DFT results

compound & symmetry & method & V/N [Å³ per atom] \\
\hline
Pb2AlTaO6 & P4/mmm & SevenNet-l3i5+D3(BJ) (machine-learned potential) & 12.4 \\